Simulation summary

A surface Si atom (bonded to H and 2 Si, and to Cl of the adsorbate; 0.1 Å above the adsorbate-free surface's top heavy atom) beside reacted PCl3 (split into Cl2P (on Si) and Cl (on Si)) on Si(100)-(2×1) with two H atoms per dimer, one at each end (surface coverage 0.85 nm⁻²) was studied in r2SCAN ΔSCF on r2SCAN+rVV10 geometries (remark: its lab check passed, but had no case like this; other products may be lower), where its BE(Si 2p3/2) relative to E_vac of the surface prior to adsorption (single-line experimental calibration) equals 105.05 eV, its Si 2p3/2 chemical shift referenced to the substrate's own Si 2p3/2 line equals 1.20 eV, its Si 2p3/2 BE shift from the substrate line (initial-state part only) equals 0.72 eV and its relaxation contribution to the Si 2p3/2 chemical shift with respect to the substrate peak equals 0.48 eV.